Computed values

InGaN2 (R3m), O substituting for N (next to 1 Ga and 3 In), 1 in 14
functional: MACE-MPA-0 (machine-learned potential)
substitution energy: -2.9 eV

novgorodovaite (CaCH₂O₃Cl), Sc atom occupying a Ca lattice site (ScCa), 1 in 4
functional: SCAN
remark: doubtful: it includes the strain energy of another functional's geometry
substitution energy: 0.8 eV